PBEsol+DMFT run on rhombohedral CoCdC2O6 [R-3], neutral cadmium on the cobalt site (Cd_Co), calculated in a cell of 40 atoms finished: maximum long-time d-shell magnetic moment in the paramagnetic phase = 2.858 Bohr magnetons, largest equal-time local magnetic moment of any d shell = 2.883 Bohr magnetons
PBEsol+DMFT run on tetragonal Al8Fe4Lu [I4/mmm], neutral missing aluminum atom (v_Al) (14-fold site), calculated in a cell of 26 atoms finished: maximum long-time d-shell magnetic moment in the paramagnetic phase = 1.146 Bohr magnetons, largest equal-time local magnetic moment of any d shell = 1.996 Bohr magnetons
PBEsol+DMFT run on SnGaMn, (001) thin film, approximately 12 Å thick finished: maximum long-time d-shell magnetic moment in the paramagnetic phase = 2.587 Bohr magnetons, largest equal-time local magnetic moment of any d shell = 3.013 Bohr magnetons
PBEsol+DMFT run on breathing pyrochlore Cr4GaCuS8, neutral copper on the sulfur site (Cu_S) (next to 3 Cr and 1 Cu), calculated in a cell of 28 atoms (remark: not the ground state) finished: maximum long-time d-shell magnetic moment in the paramagnetic phase = 3.437 Bohr magnetons, largest equal-time local magnetic moment of any d shell = 3.623 Bohr magnetons